{"formula": "Hf2Ni2InSb", "sg": "I-42d", "xc": "r2SCAN", "strongest infrared line [cm-1]": 226, "strongest infrared line's intensity [km/mol]": 984, "total infrared intensity [km/mol]": 1662, "highest polar longitudinal frequency [cm-1]": 251}
{"formula": "Ba2MgP2", "sg": "Cmc21", "xc": "r²SCAN+rVV10", "remark": "without LO-TO splitting", "top optical phonon [cm⁻¹]": 288}
{"formula": "β-metaboric acid", "case": "electrons", "xc": "r²SCAN+SOC", "Seebeck coefficient at 900 K (doping 1e+18 per cm³) [μV/K]": -576, "Seebeck coefficient at 900 K (doping 1e+19 per cm³) [μV/K]": -379, "Seebeck coefficient at 900 K (doping 1e+20 per cm³) [μV/K]": -196, "Seebeck coefficient at 900 K (doping 1e+21 per cm³) [μV/K]": -87}
{"formula": "Ba3ZnO4", "sg": "R-3c", "case": "at 300 K", "xc": "r2SCAN", "cubic forces at classical thermal displacements percent of harmonic": 22, "four phonon percent of heat carrying phonons scattering": 10, "tunnelling percent of conductivity": 22}
{"formula": "CaSn2F6", "sg": "P-1", "case": "holes", "xc": "HSE06+SOC", "Seebeck coefficient at 300 K (doping 1e+18 per cm³) [μV/K]": 652, "Seebeck coefficient at 300 K (doping 1e+19 per cm³) [μV/K]": 454, "Seebeck coefficient at 300 K (doping 1e+20 per cm³) [μV/K]": 260, "Seebeck coefficient at 300 K (doping 1e+21 per cm³) [μV/K]": 85}
{"formula": "Y6SbO12", "sg": "R-3", "xc": "r2SCAN", "rms displacement along one axis at 298 K (Y) [Å]": 0.073, "rms displacement along one axis at 298 K (Sb) [Å]": 0.057, "rms displacement along one axis at 298 K (O) [Å]": 0.081}
{"formula": "CsLuW2O8", "sg": "P2/c", "case": "electrons", "xc": "HSE06+SOC", "remark": "The electrons are so heavy that they may hop rather than move in bands, which the calculation assumes", "Seebeck coefficient at 900 K (doping 1e+18 per cm³) [μV/K]": -770, "Seebeck coefficient at 900 K (doping 1e+19 per cm³) [μV/K]": -572, "Seebeck coefficient at 900 K (doping 1e+20 per cm³) [μV/K]": -373, "Seebeck coefficient at 900 K (doping 1e+21 per cm³) [μV/K]": -169}
{"formula": "AgCrZrS4", "sg": "P2/m", "xc": "r2SCAN", "rms displacement along one axis at 298 K (Ag) [Å]": 0.171, "rms displacement along one axis at 298 K (Cr) [Å]": 0.085, "rms displacement along one axis at 298 K (Zr) [Å]": 0.100, "rms displacement along one axis at 298 K (S) [Å]": 0.092}
{"formula": "Hf2Se3S3", "sg": "Pm", "xc": "r²SCAN+rVV10", "energy of formation [eV per atom]": -1.25}
{"formula": "Bi2RuO6", "sg": "P42/mnm", "case": "at 300 K", "xc": "r2SCAN", "frequency below which heat is carried in 100 nm grains (50%) [cm-1]": 63, "frequency below which heat is carried in 100 nm grains (90%) [cm-1]": 211}
{"formula": "YCuSeS", "sg": "P3m1", "xc": "r2SCAN", "volume [Å³ per atom]": 21.8}
{"formula": "Bi2FeO6", "sg": "P42/mnm", "xc": "r²SCAN+U", "remark": "has imaginary modes; without LO-TO splitting", "top optical phonon [cm⁻¹]": 587}